Simulation summary

Within DFT-LDA, monoclinic ordered AgBS₀.₅Se₁.₅ (space group No. 5) is found to have a heat of formation of -0.13 eV/atom.

Within DFT (r2SCAN), orthorhombic ordered Ba₂Sb₀.₅P₀.₅ (space group No. 63) is found to have a heat of formation of -1.00 eV/atom.

Within TPSS, Pt4Si3Ge5 (space group P-43m) is found to have a heat of formation of -0.29 eV/atom.

orthorhombic ordered Zr₀.₅Ti₀.₅TaB₂ (space group No. 25) was studied in TPSS, where its heat of formation equals -0.83 eV/atom.

monoclinic LiTa₂NbO₈ (space group No. 8) was studied in optB86b-vdW (remark: doubtful: it includes the strain energy of another functional's geometry), where its heat of formation equals -2.80 eV/atom.

rhombohedral Ga₃AlBSb₅ (space group No. 160) was studied in vdW-DF3-opt1 (remark: doubtful: it includes the strain energy of another functional's geometry), where its heat of formation equals 0.05 eV/atom.

Within DFT (r2SCAN), rhombohedral YLuAl₂O₆ (space group No. 148) is found to have a heat of formation of -3.43 eV/atom.

Within hybrid DFT (HSE06), cubic NbRu₂ (space group No. 227) is found to have a heat of formation of -0.05 eV/atom.

rhombohedral Cd₃S₂Te (space group No. 160) was studied in DFT-LDA (remark: doubtful: it includes the strain energy of another functional's geometry), where its heat of formation equals -0.50 eV/atom.

Within DFT-LDA, rhombohedral ordered Sn₀.₅Si₃Ge₂.₅C (space group No. 160) is found to have a heat of formation of 0.29 eV/atom.

hexagonal AlNb₂B₆ (space group No. 191) was studied in BEEF-vdW, where its heat of formation equals -0.48 eV/atom.

Within DFT (r2SCAN), orthorhombic ordered Ba₀.₇₅Ca₀.₂₅Te (space group No. 65) is found to have a heat of formation of -2.04 eV/atom.

Within r2SCAN+D3(BJ), TiGeO4 (space group Pmn21) (remark: doubtful: it includes the strain energy of another functional's geometry) is found to have a heat of formation of -2.60 eV/atom.

Ti6PtAs2 (space group P-62m) was studied in PET-OMat-S (machine-learned potential), where its heat of formation equals -0.74 eV/atom.

Within hybrid DFT (HSE06), Sc2ZrZn (space group P4mm) (remark: doubtful: it includes the strain energy of another functional's geometry) is found to have a heat of formation of -0.15 eV/atom.

NaAgMgSnS4 (space group I-4) was studied in vdW-DF3-opt2, where its heat of formation equals -0.84 eV/atom.